the (110) CoCuTi2 surface (Fm-3m, no. 225) (4.2-Å-thick slab) was studied in vdW-DF3-opt2, where its calculated energy band gap equals 0.00 eV. Within DFT-r2SCAN, the Pb_Mo defect in Mo2NbTi (P4/mmm, no. 123) (1 out of 16) (remark: doubtful) is found to have a substitution energy E_sub of 0.10 eV. the (11-20) Al3Zn2 surface (P-3m1, no. 164) (9.8-Å-thick slab) was studied in DFT-r2SCAN, where its average distance from each atom to its closest neighbor equals 2.707 Å, its z_max − z_min of the slab's atomic positions equals 8.360 Å and its shortest interatomic contact equals 2.657 Å. The Sb_As defect in As2Cu3Fr3 (R-3m, no. 166) (1 out of 8) was studied in DFT-HSE06, where its substitution energy E_sub equals 0.19 eV. Within DFT-r2SCAN, O4VW (Pbcn, no. 60) (remark: not the ground state) is found to have an average DOS within approximately ±0.4 eV of the Fermi level of 0.376 states/eV per atom, a spin polarization P close to the Fermi level of 59.96 % and a highest spin magnetic moment among all atomic sites of 1.817 μB. The Nb_Ta defect (4-fold site) in S7Ta2TeW2 (P1, no. 1) (1 out of 4) was studied in SCAN+rVV10, where its average DOS within approximately ±0.4 eV of the Fermi level equals 0.436 states/eV per atom. Within DFT-PBEsol, C substituting for N (site 3 of 6) in TaW2N3 (P3m1) (1 in 24) is found to have a substitution energy E_sub of 1.53 eV. Within DFT-r2SCAN, a neutral Li vacancy (site 2 of 3) in Li3VOF5 (P1) (30-atom cell, from the pure elements) is found to have a formation enthalpy of 4.06 eV. A neutral S-on-Zn antisite (site 2 of 2) in MgZn2S3 (P31m) (36-atom cell, from the pure elements) was studied in DFT-r2SCAN, where its formation enthalpy equals 4.28 eV. triple perovskite barium cobalt tantalate was studied in BEEF-vdW, where its highest spin magnetic moment among all atomic sites equals 2.602 μB. Within DFT-HSE06, the (010) gamma-cesium lead iodide surface (Pnma, no. 62) (9.5-Å-thick slab) is found to have a conduction band minimum below the vacuum level of 2.64 eV. the (10-10) strontium zinc oxide surface (P3121, no. 152) (16.3-Å-thick slab) was studied in MS1, where its conduction band minimum below the vacuum level equals 1.94 eV. The Zn_Cu defect (next to 1 Cu, 2 Hf and 4 Te) in Cu2HfTe3 (P-1, no. 2) (1 out of 8) was studied in DFT-r2SCAN, where its unit cell dimension a equals 4.082 Å, its lattice parameter b equals 7.326 Å, its unit-cell parameter c equals 10.44 Å, its average of the 7 shortest interatomic distances from the doping site equals 2.845 Å and its relative change in mean atomic volume equals 0.802 %. Within SG4, the neutral In_As defect (next to 4 In) in AlAs4In4Sb (I-4m2, no. 119) (30-atom cell, chemical potentials of the pure elements) (remark: doubtful: it includes the strain energy of another functional's geometry) is found to have a formation enthalpy of 2.03 eV. The Bi_Rh defect in F6RhZn (R-3, no. 148) (1 out of 4) was studied in HISS, where its calculated energy separation between the highest filled and lowest empty states equals 0.892 eV, its total spin magnetic moment of the cell equals 4 μB and its highest spin magnetic moment among all atomic sites equals 0.719 μB. Within r2SCAN+D3(BJ), a sheet of Hf3Zr2S5Se5 (Cm) (1 layer) is found to have an average distance from each atom to its closest neighbor of 2.581 Å, a z_max − z_min of the atomic positions of 3.282 Å, a unit cell dimension a of 3.710 Å and a lattice parameter b of 32.07 Å. Within PET-OMat-S (machine-learned potential), the (100) BaGa2IrPt surface (P4/nmm, no. 129) (8.7-Å-thick slab) is found to have a surface formation energy of 0.87 J/m^2. The neutral v_V defect in a sheet of HfS2Se2V (36-atom cell, chemical potentials of the pure elements) was studied in optPBE-vdW (remark: doubtful: it includes the strain energy of another functional's geometry), where its formation enthalpy equals 3.77 eV. Within GW (G0W0@r2SCAN), O3SnZr (R-3, no. 148) is found to have a calculated energy band gap of 3.48 eV. Hf3N4 (C2/m) was studied in DFT-r2SCAN, where its ΔHf equals -1.87 eV/atom. the (100) Mo2Sb3 surface (C2/m, no. 12) (17.8-Å-thick slab) was studied in r2SCAN+SOC, where its average DOS within approximately ±0.2 eV of the Fermi level equals 0.423 states/eV per atom. The neutral V_Al defect (site 3 of 6) in Al6CuRu3 (Amm2, no. 38) (calculated in a cell of 30 atoms) was studied in DFT-HSE06, where its average DOS within approximately ±0.4 eV of the Fermi level equals 0.272 states/eV per atom. Within DFT-r2SCAN, a (010) film of TiMo3 (about 9 Å thick ({110} on the underlying cubic axes), with Nb for the outermost Ti) is found to have an average DOS within approximately ±0.2 eV of the Fermi level of 0.760 states/eV per atom. The Cu_Sn defect in Hg3S4Sn (I-42m, no. 121) (1 out of 4) was studied in DFT-PBEsol, where its substitution energy E_sub equals -0.45 eV. Ge substituting for P in MgP2H10O10 (P-1) (1 in 4) was studied in mBEEF, where its total spin magnetic moment of the cell equals 1 μB and its highest spin magnetic moment among all atomic sites equals 0.110 μB. the (11-20) BeHgMgS3 surface (P3m1, no. 156) (5.8-Å-thick slab) was studied in DFT-r2SCAN, where its surface formation energy equals 0.34 J/m^2. Ge2N8SiSn3 (Cm, no. 8) was studied in evGW0@r2SCAN, where its calculated energy band gap equals 2.01 eV. AlMg4NbO8 (F-43m, no. 216) was studied in DFT-r2SCAN, where its calculated widest band gap in the vicinity of the Fermi level equals 4.154 eV and its calculated energy separation between the highest filled and lowest empty states equals 4.154 eV. The neutral V_P defect (site 4 of 8) in Al7GaP8 (P3m1, no. 156) (calculated in a cell of 64 atoms) was studied in N12 (remark: doubtful: the moment doesn't fit the electron count, so bands are partly filled on this k-mesh), where its total spin magnetic moment of the cell equals 0.558 μB and its highest spin magnetic moment among all atomic sites equals 0.026 μB. Within HSE12, AlAsB2P2 (I-4m2, no. 119) is found to have a calculated energy band gap of 1.58 eV. Within SCAN+rVV10, the (100) MnSb2Sr surface (P4/nmm, no. 129) (6.5-Å-thick slab) (remark: not the ground state) is found to have a net magnetization of 0.67 Bohr magnetons per atom. AlAu3Ca2Ga4 (C222, no. 21) was studied in DFT-HSE06, where its average DOS within approximately ±0.4 eV of the Fermi level equals 0.347 states/eV per atom.